According to DFT-r2SCAN, Hf8ON2 [C2/m, No. 12] has a formation energy from the elements of -1.26 eV atom⁻¹.